Computed values

reaction MoCp2* → Mo(cyclo[CCHCHCHCH])(Cp)* + H* on Si-terminated Mo3Si(110) by r2SCAN+rVV10//rev-vdW-DF2 (remark: this method puts whole depositions too far uphill) => surface reaction energy ΔE, each adsorbate in its own cell -0.87 eV
reaction Ru(tmm)(CO)* → Ru(tmm)* + CO* on Ru/Si-terminated CsCl-type RuSi(110), tmm: trimethylenemethane by rev-vdW-DF2 (remark: this method puts whole depositions too far uphill) => surface reaction energy ΔE, each adsorbate in its own cell 0.32 eV